Simulation summary

1. 4H-silicon carbide (No. 186), Si monovacancy, ground-state structure at each charge state q: DD-r2SCAN (remark: the spin is unsure; not checked against measurements) lowest principal value of the force dipole tensor at defect charge q = 0 (positive when it dilates the crystal) 3.6 eV, middle principal value of the elastic dipole tensor Pij at q = 0 (positive = expands the crystal) 5.7 eV, maximum eigenvalue of the elastic dipole tensor Pij for q = 0 (positive = expansive) 6.5 eV
2. clean NiAl(110) surface, Al atom (bonded to H and N, and to 2 Ni of the surface) of intact adsorbed AlH3(NMe3), coverage 1.08 × 10¹⁴ cm⁻²: PBEsol ΔSCF on r2SCAN+rVV10 geometries (remark: its lab check passed, but had no case like this) Al 2p3/2 core-level shift with respect to the substrate line 0.72 eV
3. amorphous mixed oxide of indium, gallium and zinc in the atomic proportions 2:2:1, O atom (bonded to 2 In and 1 Ga; 3.91 Å from the defect) at interstitial H (charge -1; as a hydroxyl; nearest metals In at 2.6 Å, In at 2.6 Å, In at 2.7 Å, Ga at 2.8 Å and In at 2.8 Å): HSE06 on r2SCAN geometries (remark: such values missed their lab check; a learned potential made the glass; it may ionize in a larger cell; metals trap two of the electrons, and in HSE06 such forms are almost never as stable as charge +1) ¹⁷O quadrupolar coupling constant C_Q 3.13 MHz
4. monoclinic hafnium oxide, O monovacancy paired with Hf-site Mg, ground-state structure at each charge state q: HSE06 hybrid DFT (remark: its two charges lie on unlike sites or axes; not checked against measurements) charge-state transition level (0/-) referenced to the VBM 4.45 eV, pressure coefficient of the (0/-1) transition level relative to the valence band maximum 4 meV/GPa, shift per unit pressure of the (0/-1) trap depth measured from the conduction band edge, EC − ET -4 meV/GPa